DFT results

Calculations on the reaction MoCl5 → MoCl4* + Cl* at a full inhibitor layer of trimethoxy(phenyl)silane (bound by SiPh(OMe)3 → SiC8H11O2* + CH3O*; 1.1 per nm²), less one molecule per cell, on bare TiN(100) (1.78 nm² cell) with r2SCAN+rVV10 yield a Bader partial charge on the reacting Ti atom in the transition-state structure of 1.93 e, a Bader partial charge on the reacting Mo atom in the transition-state structure of 1.35 e and a Bader partial charge on the reacting Cl atom in the transition-state structure of -0.70 e.